Simulation summary

Within HSE06 hybrid DFT, C5H6AgN3O2 [Fdd2] is found to have a calculated Eg of 3.04 eV.
CaLa5P6 [C2/m] was studied in r2SCAN+rVV10, where its wavelength of the reflectance dip equals 410 nm and its reflectance at the dip equals 26 %.
SrIn2Al2 [I4/mmm] was studied in r2SCAN meta-GGA, where its interband contribution to ε2 at 3 eV equals 20 and its interband contribution to ε2 at 5 eV equals 4.0.
Within r2SCAN+rVV10, Tl2Pb3CeSe6 [C2/m] is found to have a n(Tl 6s) per atom summed over filled states of 1.9, an occupied Tl 6s band centre relative to the VBM of -4.22 eV, a n(Tl 6p) per atom summed over filled states of 1.1, a n(Pb 6s) per atom summed over filled states of 1.9, an occupied Pb 6s band centre relative to the VBM of -7.29 eV and a n(Pb 6p) per atom summed over filled states of 1.6.
Within r2SCAN meta-GGA, Ba2MgPtO6 [Fm-3m] is found to have a magnetization M of 0.20 μB per atom.
Ti6SiAs2 [P-62m] was studied in r2SCAN meta-GGA, where its average volume per atom equals 15.9 Å^3/atom.
Within r2SCAN+rVV10, SrLaCuSe2S [Cmcm] is found to have a La quadrupolar coupling constant CQ (absolute value) of 15.6 MHz, a highest ν_NQR(La) of 3.20 MHz, a main component Vzz of the EFG tensor at Cu of -0.81 ×10²¹ V/m², a (Vxx − Vyy)/Vzz at the Cu site of 0.20, a Cu quadrupolar coupling constant CQ (absolute value) of 4.33 MHz and a highest ν_NQR(Cu) of 2.18 MHz.
NiCu [Pmmn] was studied in r2SCAN meta-GGA, where its electronic density of states at the Fermi level N(EF) equals 1.09 per eV per atom.